Computed values

formula; symmetry; case; functional; remark; result
cubic BP; -; Bi-for-B substitution; DFT-HSE06; spin-orbit coupling matters here, and is left out; "(+1/+2) thermodynamic transition level above the valence band edge 0.83 eV; (+1/+2) thermodynamic transition level below the conduction band edge 1.13 eV; (0/+1) thermodynamic transition level above the valence band edge 1.30 eV; (0/+1) thermodynamic transition level below the conduction band edge 0.66 eV"
ordered Sc0.125Al0.875N; Cm, monoclinic; Be-for-Al substitution, ordered alloy, Wyckoff position 2a, coordinated by 4 N at an average distance of 1.91 Å; DD-RSH-CAM; "the carriers may be the host's own; a charge may not be stable; this method missed its lab check"; (0/+1) thermodynamic transition level above the valence band edge 0.89 eV
zincblende ZnSe; F-43m, cubic; Pd-for-Zn substitution; r²SCAN with HSE06 band edges; "less sure for a partly filled d or f shell; the host's gap may be too narrow"; "(0/+1) thermodynamic transition level above the valence band edge 0.49 eV; (0/+1) thermodynamic transition level below the conduction band edge 1.93 eV; (-1/0) thermodynamic transition level above the valence band edge 1.43 eV; (-1/0) thermodynamic transition level below the conduction band edge 0.99 eV"
monoclinic HfO2; P2_1/c, monoclinic; defect pair of a N-for-O substitution and a N-for-O substitution, O sites: CN = 4 to Hf, d_avg = 2.20 Å, and CN = 4 to Hf, d_avg = 2.20 Å, M = 1 μB (q = -1), 0 μB (q = -2), metastable at q = -2; DD-r²SCAN; "one charge is never the lowest (negative U); the pair isn't bound at some charges"; "(-2/-1) thermodynamic transition level above the valence band edge 2.47 eV; (-2/-1) thermodynamic transition level below the conduction band edge 4.11 eV"
an adatom of Cr on free-standing monolayer 1T-SnS2; -; -; dielectric-dependent range-separated hybrid r²SCAN; "the adatom has sunk in, nearly as a split interstitial; such values missed their lab check"; "(0/+1) thermodynamic transition level above the valence band edge 1.88 eV; (0/+1) thermodynamic transition level below the conduction band edge 1.71 eV; (+1/0) charge transition level relative to the vacuum level -6.15 eV"
alpha-quartz GeO2; -; As-for-O substitution; DD-RSH-CAM; "not converged with the cell's size; an unsure finite-size correction; the carriers may be the host's own; a charge may not be stable; the host's gap may be too wide; this method missed its lab check"; "(+5/+7) thermodynamic transition level above the valence band edge 1.00 eV; (+5/+7) thermodynamic transition level below the conduction band edge 7.38 eV"
ordered Hf0.5Zr0.5O2; P2_1, monoclinic; Pb-for-Zr substitution, ordered phase of the alloy; DD-RSH-CAM; spin-orbit coupling matters here, and is left out; "(-2/0) thermodynamic transition level above the valence band edge 3.72 eV; (-2/0) thermodynamic transition level below the conduction band edge 3.00 eV"
Si2N2O; Cmc21; Sc on Si's site, in its lowest form at each charge; DFT-HSE06; not checked against measurements; "(-1/0) thermodynamic transition level above the valence band edge 0.83 eV; rate of change with pressure of ET − EV for the (0/-1) level 15 meV/GPa; pressure dependence of the (0/-1) level depth below EC, d(EC − ET)/dP 43 meV/GPa"
a-SiO2 of ordinary density, built by bond switching, containing one interstitial W atom; -; most stable site in each amorphous cell, cell-averaged; r²SCAN+rVV10 on r²SCAN geometries; "not checked against measurements; the glass is a bond-switching model"; "(+2/+3) thermodynamic transition level above the valence band edge 0.57 eV; (+1/+2) thermodynamic transition level above the valence band edge 2.10 eV; (0/+1) thermodynamic transition level above the valence band edge 3.14 eV"
diamond-cubic Ge; Fd-3m; As on Ge's site next to As on Ge's site, in its lowest form at each charge; DFT-HSE06; the pair may not be bound; "(+1/+2) thermodynamic transition level above the valence band edge 0.25 eV; rate of change with pressure of ET − EV for the (+2/+1) level 8 meV/GPa; pressure dependence of the (+2/+1) level depth below EC, d(EC − ET)/dP 42 meV/GPa"
hexagonal La2O3; P-3m1; interstitial Co; DFT-HSE06; "a lower state may be missing; less sure for a partly filled d or f shell; r2SCAN misplaces the host's 4f levels; the host's gap may be too narrow; this method missed its lab check"; "(+1/+2) thermodynamic transition level above the valence band edge 2.43 eV; (+1/+2) thermodynamic transition level below the conduction band edge 2.80 eV"
wurtzite AlN; P63mc; Sb on N's site, net spin 0 μB at charge +4 and 1 μB at charge +3, in a metastable form at charge +3; HISS; "one charge is never the lowest (negative U); the spin is unsure; an unsure charge correction; this method missed its lab check"; "(+3/+4) thermodynamic transition level above the valence band edge 0.84 eV; (+3/+4) thermodynamic transition level below the conduction band edge 5.78 eV"
anatase TiO2; I41/amd; Gd on Ti's site; r²SCAN with HSE06 band edges; "the host's gap is unsure; the carriers probably lie mostly on the host's atoms; this method missed its lab check; 4f levels left out"; "(+1/+2) thermodynamic transition level above the valence band edge 0.67 eV; (+1/+2) thermodynamic transition level below the conduction band edge 2.96 eV; (-1/+1) thermodynamic transition level above the valence band edge 0.93 eV; (-1/+1) thermodynamic transition level below the conduction band edge 2.71 eV"
3R-MoS2; R3m, rhombohedral; Gd-for-Mo substitution; DD-RSH-CAM; "the carriers may be the host's own; this method missed its lab check; 4f levels left out"; "(-2/-1) thermodynamic transition level above the valence band edge 0.64 eV; (-2/-1) thermodynamic transition level below the conduction band edge 0.68 eV"
orthorhombic Ta2Bi2SrO9; Cmc2_1, orthorhombic; B interstitial; DFT-HSE06; "a lower state may be missing; the host's gap is unsure; this method missed its lab check"; "(+1/+3) thermodynamic transition level above the valence band edge 3.63 eV; (+1/+3) thermodynamic transition level below the conduction band edge 0.13 eV"
HfSiO4; I41/amd; Rh on Si's site; DD-RSH-CAM; less sure for a partly filled d or f shell; "(+1/+2) thermodynamic transition level above the valence band edge 1.56 eV; (+1/+2) thermodynamic transition level below the conduction band edge 7.34 eV; (0/+1) thermodynamic transition level above the valence band edge 2.43 eV; (0/+1) thermodynamic transition level below the conduction band edge 6.47 eV; (-1/0) thermodynamic transition level above the valence band edge 4.10 eV; (-1/0) thermodynamic transition level below the conduction band edge 4.80 eV"